Simulation summary

## monoclinic zirconia, titanium–calcium defect pair (Ti_Zr–Ca_Zr), charge -1, spin 1/2, about C1 symmetry, nucleus: Zr with 7 O at 2.05 to 2.22 Å, 2.2 Å from the atom with the most spin
DD-PBE0 on HSE06 geometries results
remark: this charge is never the stable one; the isotropic part is numerically unsure by about 3 MHz; the isotropic part lacks core polarization
a_iso(⁹¹Zr): 6.17 MHz

## HZO (HfZrO4) (Pc, no. 7), hydrogen–scandium defect pair (H_i–Sc_Hf), polar orthorhombic phase, Hf and Zr in alternate (001) planes, charge +1, spin 1/2, about C1 symmetry, nucleus: Zr with 7 O at 2.02 to 2.28 Å, 2.28 Å from the atom with the most spin
PBEsol on HSE06 geometries results
remark: the isotropic part is numerically unsure by about 3 MHz; the isotropic part lacks core polarization
a_iso(⁹¹Zr): 5.70 MHz